First-principles data

compound  symmetry  case  functional  remark  result
Sn3Te  P4/mmm  -  r2SCAN+rVV10  -  compression modulus 52 GPa
RbAg2In9  I4_1/amd, tetragonal  -  r2SCAN  -  magnetic moment per atom 0.00 μB per atom
Cs2InAlF6  Fm-3m, cubic  -  HSE06  -  enthalpy of formation -3.01 eV/atom
K3BaNb4O12  Im-3m, cubic  -  r2SCAN  -  enthalpy of formation -2.88 eV/atom
TiW2O8  C2/c  -  G0W0@r2SCAN  -  electron energy at the onset of rapid impact ionization from G0W0 7.99 eV; calculated G0W0 band gap used for the impact ionization rates 4.02 eV; G0W0 onset of fast hole-initiated impact ionisation 5.5 eV; one-shot GW lifetime of electrons 15 eV above the bottom of the conduction band 0.93 fs
RhV2Se4  C2/m  -  time-dependent r2SCAN  -  energy of the dominant peak in the electron energy-loss spectrum from time-dependent DFT 21.6 eV
CaCuIn2  Cmcm, orthorhombic  -  r2SCAN  -  ρ_calc 6.27 g/cm^3; energy above the convex hull of competing phases 39 meV/atom; E_coh 3.10 eV/atom; DOS at EF 0.28 per eV per atom
Y3In5  Cmcm, orthorhombic  -  r2SCAN  -  magnetic moment per atom 0.00 μB per atom
CaRuSi2  P2_1/m, monoclinic  -  r2SCAN  -  ρ_calc 4.54 g/cm^3; energy above the convex hull of competing phases -21 meV/atom; E_coh 5.12 eV/atom; DOS at EF 0.37 per eV per atom
Si2Se  Cmce  -  r2SCAN  -  magnetic moment per atom 0.00 μB per atom
Cu2CoSnS4  I-42m  (001) surface  r2SCAN  may be polar  surface energy 1.00 J m⁻²
MnZrO3  R3c, rhombohedral  -  HSE06  -  HSE06 birefringence at 193 nm 0.011; index of refraction at λ = 193 nm (HSE06) 2.43
CrVO4-III  -  -  HSE06  -  magnetic moment per atom 0.00 μB per atom
CsYZnTe3  Cmcm, orthorhombic  -  r2SCAN  -  enthalpy of formation -1.32 eV/atom
scheelite-type SrMoO4  I41/a  -  r2SCAN  -  calculated band-gap energy 4.15 eV
Zr5O2(100) slab  C2/c, monoclinic  -  r2SCAN  -  surface energy 1.89 J m⁻²
Nb6RhPd  Pm-3, cubic  -  r2SCAN, for the best-conducting or the mean polarisation  above a zero of ε1 at 0.32 eV that is too damped to count  lowest plasmon energy for the electric field along the most conductive direction or averaged over directions 10.27 eV
TiRhAl5  P4/mmm, tetragonal  -  r2SCAN  -  average volume per atom 15.9 Å^3/atom
ordered Mg0.75Hg0.25Te  P-43m, cubic  temperature: 300  Boltzmann equation in the hybrid HSE06  -  average lattice thermal conductivity at 300 K from the Boltzmann transport equation (HSE06) 3.03 W/(m K); κL along the lowest-κ direction at 300 K (HSE06, BTE) 3.03 W/(m K); highest-to-lowest directional ratio of lattice thermal conductivity κl at 300 K obtained by solving the BTE with HSE06 1.00; mode-averaged relative phonon linewidth ⟨Γ/ω⟩ (HSE06 + BTE, 300 K) 1.58 %; relative coherence contribution to the lattice thermal conductivity at 300 K (BTE, HSE06) 2.87 %
Sr2FePdO6  R-3, rhombohedral  -  r2SCAN+U  without scattering by electrons or spins; metallic, and in good metals electrons carry most of the heat; the lattice part leaves out scattering by electrons, so may be too high  κL along a at 300 K (BTE, r2SCAN+U) 1.56 W/(m K); lattice thermal conductivity along the b axis at 300 K (BTE, r2SCAN+U) 1.56 W/(m K); c-axis lattice thermal conductivity at 300 K from the Boltzmann transport equation with r2SCAN+U 1.72 W/(m K); largest eigenvalue of κ_lat (r2SCAN+U, phonon BTE, T = 300 K) 1.72 W/(m K); directionally averaged isotopically pure lattice thermal conductivity κ_lat at 300 K from the Boltzmann transport equation with r²SCAN+U 1.62 W/(m K)
Na2Pt3Al9  Cmcm, orthorhombic  -  r2SCAN  -  enthalpy of formation -0.68 eV/atom
LaPr3Al4O12  R32  (11-20) surface  r2SCAN  -  surface energy 1.63 J m⁻²
chalcopyrite ZnSnP2  I-42d  -  PBEsol, with the gap widened to HSE06's  -  high-frequency dielectric constant with the band gap corrected to the HSE06 value 9.9; static relative permittivity εr with the bandgap opened to match HSE06 12.2
TiTa5C3  C2/m  -  r2SCAN  -  average volume per atom 13.8 Å^3/atom